At the r2SCAN meta-GGA level, RbPbBiFe2S6 [C2/m] shows a maximum local moment m_max of 3.47 Bohr magnetons, a magnetisation μ0M of 0.00 T and a FM stabilisation energy against the most favourable competing order of -409 meV per magnetic atom.
According to r2SCAN+rVV10, Ca3Cu2O4I2 [I4/mmm] has a maximum local moment m_max of 0.49 Bohr magnetons, a magnetisation μ0M of 0.00 T and a FM stabilisation energy against the most favourable competing order of -64 meV per magnetic atom.